Computed values

With r2SCAN, we obtain for a Ga atom (bonded to 4 O; 2.14 Å from the defect) at an O vacancy (charge 0; the missing O was bonded to 1 In, 1 Ga and 1 Zn; nearest metals In at 1.7 Å, Zn at 2.0 Å, Ga at 2.1 Å, Zn at 2.8 Å and Ga at 3.1 Å) in amorphous InGaZnO4 quenched at 3 K/ps (remark: such values missed their lab check; a learned potential made the glass; it may ionize in a larger cell) a ⁷¹Ga C_Q of -16.3 MHz and an asymmetry parameter of the nuclear quadrupole interaction of 0.69.